Calculations on an ordered monolayer of the phosphonic acid C6H7O3P (R-PO(OH)2 → RPO3H* + H*, R = phenyl, H* on a surface anion) on bare m-WO₃(001) surface (molecules packed at 3.69 per nm², 2 to a cell) with r2SCAN+rVV10 on rev-vdW-DF2 geometries (remark: this kind of calculation missed its lab check; such changes were mostly too negative; protons moved, so the layer isn't quite the equation's product) yield a vacuum level shift ΔE_vac on coating, excluding band bending of -2.18 eV.